FeIr$_5$ (Cmmm), +2.4% uniaxial deformation along [100]
functional: TPSS
calculated energy band gap: 0.00 eV

AlNbO$_4$ (Cmmm), -3% uniaxial deformation along [100]
functional: HSE06
calculated energy band gap: 3.18 eV

Sn$_2$CSi$_5$ (P$\bar{4}$2m)
functional: HISS
calculated energy band gap: 0.00 eV

α-SnSe (Pnma), -0.8% uniaxial strain along [100]
functional: GW (G0W0@r2SCAN)
calculated energy band gap: 1.06 eV
experimental value: unstrained SnSe (Pnma): band gap = 0.9 eV (approximate)